Simulation summary

ωB97M-V/SMD//B3LYP-D4 with no outer waters run on the aqueous equilibrium [Ce(H2O)8]³⁺ + C3H6NO2⁻ ⇌ [Ce(C3H6NO2)(H2O)7]²⁺ + H2O, ligand, in any protonation state: L-alaninate (remark: this method missed its lab check; the method's mean absolute error on like measurements is 9.3 log units) finished: log stability constant (log₁₀ K) at 25 °C = 9.8, standard Gibbs free energy of reaction at 25 °C = -56.2 kJ/mol
PBE0-D3(BJ)/SMD//B3LYP-D4 with no outer waters run on the aqueous equilibrium [Ce(H2O)8]³⁺ + C7H5O2⁻ ⇌ [Ce(C7H5O2)(H2O)7]²⁺ + H2O, ligand, in any protonation state: benzoate (remark: the same calculation in ωB97M-V/SMD missed its lab check; the method's mean absolute error on like measurements is 10.0 log units) finished: log stability constant (log₁₀ K) at 25 °C = 6.0
LC-ωPBE-D3(BJ)/SMD//B3LYP-D4 with no outer waters run on complexation reaction [Ce(H2O)8]³⁺ + C7H4O3²⁻ = [Ce(C7H4O3)(H2O)6]⁺ + 2 H2O in water, ligand, in any protonation state: salicylate (remark: the same calculation in ωB97M-V/SMD missed its lab check; the method's mean absolute error on like measurements is 10.4 log units) finished: log stability constant (log₁₀ K) at 25 °C = 19.7
ωB97M-V/SMD//B3LYP-D4 with 12 explicit outer waters plus a DLPNO-CCSD(T) correction found without them run on aqueous complexation of [Ru(C2H7NO)(H2O)4]²⁺ by C2H7NO yielding [Ru(C2H7NO)2(H2O)2]²⁺ + 2 H2O, ligand, in any protonation state: ethanolamine (remark: the same calculation in ωB97M-V/SMD missed its lab check; the method's mean absolute error on like measurements is 2.3 log units) finished: log stability constant (log₁₀ K) at 25 °C = 11.3
PBE0-D3(BJ)/SMD//B3LYP-D4 with no outer waters run on the aqueous equilibrium [Pb(H3SiO4)(H2O)3]⁺ + H3SiO4⁻ ⇌ [Pb(H3SiO4)2(H2O)2] + H2O, ligand, in any protonation state: silicate (remark: the same calculation in ωB97M-V/SMD missed its lab check; the method's mean absolute error on like measurements is 10.0 log units) finished: log stability constant (log₁₀ K) at 25 °C = 9.5
ωB97M-V/C-PCM//B3LYP-D4 with no outer waters run on the aqueous equilibrium [In(H3SiO4)(H2O)5]²⁺ + H3SiO4⁻ ⇌ [In(H3SiO4)2(H2O)5]⁺, ligand, in any protonation state: silicate (remark: the same calculation in ωB97M-V/SMD missed its lab check) finished: log stability constant (log₁₀ K) at 25 °C = 21.6
PBE0-D3(BJ)/SMD//B3LYP-D4 with no outer waters run on aqueous complexation reaction [HfF3(H2O)5]⁺ + F⁻ = [HfF4(H2O)4]⁰ + H2O (remark: the same calculation in ωB97M-V/SMD missed its lab check; the method's mean absolute error on like measurements is 10.0 log units; a structure keeps a stray imaginary mode) finished: log stability constant (log₁₀ K) at 25 °C = 19.4
r2SCAN-D4/SMD//B3LYP-D4 with 12 explicit outer waters run on anation of [Rh(H2O)6]³⁺ by C6H4N3⁻ in aqueous medium to yield [Rh(C6H5N3)(OH)(H2O)4]²⁺ and H2O, ligand, in any protonation state: benzotriazole (remark: the same calculation in ωB97M-V/SMD missed its lab check; the method's mean absolute error on like measurements is 2.9 log units) finished: log stability constant (log₁₀ K) at 25 °C = 14.4